formula, symmetry, system, method, remark, result
a free-standing (-111) film of 2 cation layers cut from monoclinic (P21/c) Hf0.5Zr0.5O2, -, "Hf and Zr in alternate planes, with 4 H2O taken up on each face per 44 Å² cell", r2SCAN+rVV10, not checked against measurements, "mean cation Bader charge QB in cation layer 1 from the surface, averaged over the upper and lower faces 2.67 e"
hexagonal indium nitride (InN), P6_3mc, extrinsic-type stacking fault on the (0001) plane, HSE06 on r2SCAN geometries, not checked against measurements, fault energy per unit area 152 mJ/m²
C54 TiSi2, Fddd, -, r2SCAN+rVV10, -, (V − V_rev-vdW-DF2)/V_rev-vdW-DF2 for the relaxed structures -1.7 %
the gas-phase dissociative ionization e⁻ + Fe(OH) → Fe⁺ + OH + 2 e⁻, -, -, ωB97M-V//ωB97X-D3(BJ), not checked against measurements; a ground state's spin is unsure, thermochemical reaction threshold ΔE(0 K) 11.30 eV
Cl-covered Si(110) surface, -, "band of the Si-Cl stretch of Cl bonded to Si (one mode per cell) at the reacting site before the step H(g) + Cl* → HCl(g) (at a surface Si atom), A_cell = 1.3 nm²", r2SCAN+rVV10, -, mean length of the bonds involved in the stretch 2.047 Å; Cartesian interatomic force constant along the bond 15.4 eV/Å²
gaseous GaMe(OtBu), -, name: (tert-butoxo)(methyl)gallium, ωB97M-V//ωB97X-D3(BJ), not checked against measurements, vertical ionization energy 7.34 eV; adiabatic ionization energy 6.25 eV; VEA 1.00 eV; EA_adiab 1.46 eV; anion VDE 1.72 eV
InGaZnO4 with an amorphous structure, -, pristine, HSE06 on r2SCAN geometries, such values missed their lab check; a learned potential made the glass, mean size of the quadrupole coupling C_Q of ⁶⁷Zn (highest of 8 quenched samples) 24.6 MHz; scatter (1σ) of the mean size of the quadrupole coupling C_Q of ⁶⁷Zn (over 8 quenched samples) 1.6 MHz; mean size of the quadrupole coupling C_Q of ⁷¹Ga (mean over 8 quenched samples) 16.8 MHz; mean size of the quadrupole coupling C_Q of ⁷¹Ga (lowest of 8 quenched samples) 15.0 MHz; mean size of the quadrupole coupling C_Q of ⁷¹Ga (highest of 8 quenched samples) 18.6 MHz; scatter (1σ) of the mean size of the quadrupole coupling C_Q of ⁷¹Ga (over 8 quenched samples) 1.2 MHz
gaseous OsH2, -, name: osmium dihydride, r2SCAN-D4//ωB97X-D3(BJ), not checked against measurements, vertical ionization energy 8.43 eV; adiabatic ionization energy 8.48 eV; VEA 0.80 eV; EA_adiab 1.21 eV; anion VDE 2.18 eV